Calculated properties

At the RPBE + a wind-force scattering model level, the jump of one solute Mo atom into a neighboring Au vacancy in Au (Fm-3m) (2.92 Å jump with fractional vector 0, 0.5, 0.5) (remark: the same calculation in r2SCAN missed its lab check; the functionals differ widely; not relaxed in its magnetic state; may depend on the cell's size) shows an electromigration wind-force coefficient K, Z*_wind × ρ, with j parallel to the jump vector (negative = force in the direction of electron flow) of -340 μΩ cm. According to RPBE + a wind-force scattering model, the jump of one solute In atom into a neighboring Ir vacancy in Ir (Fm-3m) (2.72 Å jump with fractional vector 0, 0.5, 0.5) (remark: the same calculation in r2SCAN missed its lab check; its sign is often wrong in transition metals) has an electromigration wind-force coefficient K, Z*_wind × ρ, with j parallel to the jump vector (negative = force in the direction of electron flow) of 46 μΩ cm.